DFT results

When a Te dopant on a Se site (Te(Se)) (site 1 of 2) in orthorhombic ordered CdS0.25Se0.75 [Pmn21] (sublattice concentration 1/12) is calculated with DFT-PBEsol, the substitution energy is 0.46 eV.
We ran MGGAC on a (11-20) slab of trigonal MgCuS2 [P3m1] (3.8 Å slab) and found that its mean density of states in a window of roughly ±0.2 eV centred on EF is 0.660 states/eV per atom.
We ran DFT (LDA) on the neutral Si vacancy (V(Si)) in tetragonal CaFe2SiP [I4mm] (25-atom supercell) (remark: doubtful: the result may owe much to the strain of another method's geometry) and found that its mean density of states in a window of roughly ±0.4 eV centred on EF is 0.807 states/eV per atom, its spin polarization near the Fermi level is -16.16 %, its net spin magnetic moment per cell is 6.34 Bohr magnetons and its largest local spin magnetic moment μ_spin is 1.759 Bohr magnetons.
We ran r2SCAN+SOC on neutral antisite Zr on the Ga sublattice (Zr(Ga)) in tetragonal Zr4IrGa [P4/mcc] (supercell size: 24 atoms, reference: pure elements) (remark: doubtful: it includes the strain energy of another functional's geometry) and found that its E_form is 2.19 eV.
When a (100) slab of orthorhombic Ba4BiI5 [Immm] (10.3 Å slab) is calculated with DFT-HSE06, the calculated energy band gap is 1.42 eV.
When the (110) surface of Ga3PAs2 [C2221] (15.9 Å film) is calculated with DFT-r2SCAN, the IP is 5.10 eV.
When a (10-10) slab of hexagonal Mg3La3Pd2In [P-62m] (6.5 Å slab) is calculated with DFT-r2SCAN, the WF is 2.66 eV.
When a Zn dopant on a Ga site (Zn(Ga)) (next to 12 Fe and 2 Ga) in orthorhombic Fe13Ga3 [Amm2] (sublattice concentration 1/6) is calculated with r2SCAN+rVV10 (remark: doubtful: it includes the strain energy of another functional's geometry), the substitution energy is 0.43 eV.